## a-InGaZnO4 at a low density of 4.75 g/cm³, O atom (bonded to 1 Ga and 2 Zn; 3.68 Å from the defect) at an O vacancy (charge 0; the missing O was bonded to 2 Ga and 1 Zn; nearest metals Ga at 2.1 Å, Ga at 2.4 Å, Zn at 2.6 Å, In at 3.6 Å and In at 3.6 Å)
r2SCAN results
remark: not checked against measurements; a learned potential made the glass; with the core hole its sign may differ
O 1s binding energy shift in the initial-state approximation, relative to the O mean in the pristine film: 0.24 eV
initial-state O 1s core-level binding energy shift relative to the same atom in the defect-free structure: 0.01 eV